DFT results

r2SCAN+rVV10 gives a neutral Ni vacancy in Fe2Ni (I4/mmm) (under -0.5% of biaxial strain in the (001) plane, 27-atom cell, Fe-rich) (remark: doubtful: it includes the strain energy of another functional's geometry) a formation energy of 1.77 eV.
PET-OMat-S (machine-learned potential) gives Pd4Se3S5 (R3) a V/N of 18.7 Å³/atom.